First-principles data

crystal	symmetry	theory	remark	lowest zone-center optical phonon frequency (negative if imaginary) [cm^-1]
Sr2Ag2ZrS5 (strontium silver zirconium sulfide)	C2/m	DFT (PBEsol)	-	11.65
La2Ni4P3 (lanthanum nickel phosphide)	I-4m2	DFT (PBEsol)	-	85.64
ScNbC2 (scandium niobium carbide)	P63/mmc	PET-MAD-S 1.6 (machine-learned potential)	-	126.5
V-Pd compound V5Pd	C2/m	MEAM (force field)	doubtful: it relaxed to a cell whose proportions differ from the given one's by over 8%	152.0
Ga5NPAs3	Cm	PET-OMat-S+D3(BJ) (machine-learned potential)	-	66.09
Mg3Y3PtSi2 (magnesium yttrium platinum silicide)	P-62m	DFT (PBEsol)	-	96.28
Mn-Fe-Co compound MnFe5Co2	Cmm2	MACE-MPA-0 (machine-learned potential)	-	28.94
ZrTi2Sn2S10 (zirconium titanium tin sulfide)	C2/m	rVV10	-	27.80
Mn-Co-Ga compound MnCo2Ga3	P4/mmm	DFT (r2SCAN)	-	109.3
LaPd2SbP	P4/nmm	PET-OMat-S (machine-learned potential)	-	38.61
W-Pd-Au compound WPd4Au	Pmmm	EAM (force field)	-	26.16
Ti-V-Mo-Co compound TiVMoCo	P4mm	DFT (PBEsol)	-	57.59
Mg-Ru-Ga compound MgRuGa2	P21/c	PET-OMat-S (machine-learned potential)	-	49.47
Sc4AgZn5	P4/mmm	DFT (PBEsol)	-	66.04
Ag2CuPS4	I-4	PET-OMAD-S+D3(BJ) (machine-learned potential)	-	18.35
Nb3WCN3	P3m1	MACE-MPA-0 (machine-learned potential)	-	82.43
Pd6Cu5Ge (palladium copper germanide)	Cmmm	DFT (PBEsol)	-	43.78
Ga2AlAs3 (gallium aluminum arsenide)	P31m	DFT (PBEsol)	-	57.84
Sr2CaBN3	P4/mmm	DFT (PBEsol)	-	27.10
Pb6S2SeTe3	C2/m	DFT (PBEsol)	-	35.47
AgZn2AlSe4 (silver zinc aluminum selenide)	I-42m	DFT (PBEsol)	-	44.41
SrW2O6 (strontium tungsten oxide)	C2/m	PET-MAD-S 1.6 (machine-learned potential)	-	83.73
Nb-Ni compound NbNi2	I4/mmm	DFT (PBEsol)	-	189.5
Fe-Pd-Ni compound FePdNi3	P-1	EAM (force field)	-	107.7